CoRh2Pt in P4/mmm
functional: DFT (r2SCAN)
perceptual lightness L*: 89
CIELAB red-green coordinate a*: 1
CIELAB yellow-blue coordinate b*: 1
chroma in the CIE L*a*b* colour space: 1

RbEuP4O12 in P21/c
functional: DFT (r2SCAN)
distance between the nearest phosphorus and oxygen atoms: 1.48 Å
distance between the nearest europium and oxygen atoms: 2.34 Å
distance between the nearest rubidium and oxygen atoms: 2.91 Å